DFT results

compound & space group & method & remark & ΔE$_{mix}$ vs. Pm-3m Co$_3$Ga and Pm-3m Ni$_3$Ga [meV per atom] \\
\hline
CoNi2Ga & P4/mmm & SCAN & doubtful: it includes the strain energy of another functional's geometry & -30.17 \\